Calculated properties

1. SrMg2Ga2N4 in P4/m, #83, (120) facet: r2SCAN ionisation energy 3.02 eV